r²SCAN run on La6ZnSi2 (lanthanum zinc silicide) (space group Immm) finished: elastic shear modulus = 22 GPa, tensile modulus = 54 GPa
r²SCAN run on cubic perovskite BaFeO3 finished: elastic shear modulus = 99 GPa, tensile modulus = 246 GPa
r²SCAN run on AgPtO2 (silver platinum oxide) (space group P2/m) finished: elastic shear modulus = 37 GPa, tensile modulus = 101 GPa
r2SCAN+rVV10 run on intermetallic Y3Pd2 (space group R-3) finished: elastic shear modulus = 10 GPa, tensile modulus = 28 GPa
r²SCAN run on Mn6O11(OH) (space group Cc) finished: elastic shear modulus = 75 GPa, tensile modulus = 196 GPa
r2SCAN+rVV10 run on intermetallic ScMgIn (space group P6_3/mmc) finished: elastic shear modulus = 41 GPa, tensile modulus = 100 GPa
r²SCAN run on Ti2AlSi3 (titanium aluminum silicide) (space group Amm2) finished: elastic shear modulus = 108 GPa, tensile modulus = 256 GPa
r2SCAN+rVV10 run on ZnBe2Te3 (zinc beryllium telluride) (space group Cc) finished: elastic shear modulus = 36 GPa, tensile modulus = 89 GPa
r²SCAN run on BaB4O7 (space group Pnma) finished: elastic shear modulus = 127 GPa, tensile modulus = 307 GPa
r2SCAN+rVV10 run on olivine-type BeAl2O4 finished: elastic shear modulus = 165 GPa, tensile modulus = 403 GPa; vs observed: shear modulus 158.58 GPa (olivine, 298 K, Hill average from single-crystal constants, ultrasonic pulse), Young's modulus 451 GPa (alexandrite)
r²SCAN run on Cu4MnSe4 (space group P-43m) finished: elastic shear modulus = 26 GPa, tensile modulus = 70 GPa
r2SCAN+U run on LiNiRhF6 (lithium nickel rhodium fluoride) (space group P4_2nm) finished: elastic shear modulus = 33 GPa, tensile modulus = 88 GPa
PBEsol run on TiNb2C2 (titanium niobium carbide) (space group R-3m) finished: elastic shear modulus = 120 GPa, tensile modulus = 308 GPa
r²SCAN run on Ti5Si3N (space group P63/mcm) finished: elastic shear modulus = 130 GPa, tensile modulus = 312 GPa
r2SCAN+rVV10 run on ordered In0.75Al0.25As (space group P-43m) finished: elastic shear modulus = 32 GPa, tensile modulus = 82 GPa
r²SCAN run on Ti3GaN (titanium gallium nitride) (space group Cmcm) finished: elastic shear modulus = 114 GPa, tensile modulus = 279 GPa
r²SCAN run on Tm2SiO5 (space group P2_1/c) finished: elastic shear modulus = 51 GPa, tensile modulus = 134 GPa
r²SCAN run on ScHf2Sb (scandium hafnium antimonide) (space group Cmcm) finished: elastic shear modulus = 50 GPa, tensile modulus = 128 GPa
r²SCAN run on Cu4FeGe2S7 (space group C2) finished: elastic shear modulus = 36 GPa, tensile modulus = 94 GPa
r²SCAN run on BiMg2VO6 (space group Pnma) finished: elastic shear modulus = 43 GPa, tensile modulus = 111 GPa
r2SCAN+rVV10 run on La4Cu2O (lanthanum copper oxide) (space group I4/mmm) finished: elastic shear modulus = 23 GPa, tensile modulus = 63 GPa
r²SCAN run on Hf3SiN (space group Cmcm) finished: elastic shear modulus = 111 GPa, tensile modulus = 277 GPa
r2SCAN+rVV10 run on Ge(SO4)2 (space group C2/c) finished: elastic shear modulus = 13 GPa, tensile modulus = 31 GPa
r²SCAN run on Ru3GaGe2 (space group P-3m1) finished: elastic shear modulus = 77 GPa, tensile modulus = 207 GPa
r²SCAN run on Sc3MgN (scandium magnesium nitride) (space group Pm-3m) finished: elastic shear modulus = 61 GPa, tensile modulus = 152 GPa
r2SCAN+rVV10 run on two-layer pseudowollastonite (CaSiO3) (space group C2/c) finished: elastic shear modulus = 53 GPa, tensile modulus = 133 GPa
r²SCAN run on intermetallic WRu3 (space group P6_3/mmc) finished: elastic shear modulus = 176 GPa, tensile modulus = 449 GPa
r2SCAN+rVV10 run on Ba2CaAs2 (barium calcium arsenide) (space group Ibam) finished: elastic shear modulus = 15 GPa, tensile modulus = 40 GPa
r2SCAN+rVV10 run on 1T-ZrS2 (space group P-3m1) finished: elastic shear modulus = 26 GPa, tensile modulus = 63 GPa
r²SCAN run on CaGeN (space group P4/nmm) finished: elastic shear modulus = 57 GPa, tensile modulus = 140 GPa
r²SCAN run on Ba3Ti2O7 (space group Fmm2) finished: elastic shear modulus = 53 GPa, tensile modulus = 135 GPa
r2SCAN+rVV10 run on Bi3Te2S (space group P-3m1) finished: elastic shear modulus = 19 GPa, tensile modulus = 47 GPa